When Cs4Sr4P2BiAs (I4mm) is calculated with PET-OMat-S (machine-learned potential), the polycrystalline shear wave velocity is 1.338 km/s and the Debye characteristic temperature from elastic data is 126.8 K.

When cubic Mg4STe3 (P-43m, cubic) is calculated with vdW-DF2, the polycrystalline shear wave velocity is 2.291 km/s and the Debye characteristic temperature from elastic data is 237.6 K.

We ran PET-OMat-S (machine-learned potential) on monoclinic As3Nb3P2SbTa3 (C2, monoclinic) and found that its polycrystalline shear wave velocity is 3.026 km/s and its Debye characteristic temperature from elastic data is 384.1 K.

We ran DFT-PBEsol on monoclinic Ag2Bi2K2NaRb (Pm, monoclinic) and found that its polycrystalline shear wave velocity is 1.296 km/s and its Debye characteristic temperature from elastic data is 133.4 K.